DFT results

| formula | symmetry | case | method | calculated band gap [eV] | measured |
|---|---|---|---|---|---|
| trigonal cesium lithium cobalt fluoride Cs2LiCoF6 | P-3m1 | - | PBEsol+SOC | 0.00 | - |
| Rb3CrTe4 | I-43m | -1% biaxial strain in the (001) plane | HSE06 | 0.00 | - |
| Ti2VSe6 | C2/m | - | HSE06 | 0.00 | - |
| gamma-trigermanium tetranitride | Fd-3m | -2.4% biaxial strain in the (110) plane | HSE06 | 3.21 | - |
| tetragonal Sc-Li-Ag compound Sc4LiAg3 | P4/mmm | - | WC | 0.00 | - |
| orthorhombic V3BC3 | Imm2 | - | HSE06 | 0.00 | - |
| orthorhombic SiO2 (silicon(IV) oxide) | Pnma | - | r2SCAN | 6.90 | SiO2 (phase not stated): band gap = 9.0 eV (300 K) |
| monoclinic C4H12Al2B12Cl12 | P2_1/c | at 2 GPa | DD-r2SCANH | 5.79 | - |